| crystal | symmetry | case | theory | average DOS within approximately ±0.2 eV of the Fermi level [states/eV per atom] |
|---|---|---|---|---|
| ScTiNi(001) slab | Pnma, #62 | 14.7 Å thin film | r2SCAN+rVV10 | 0.860 |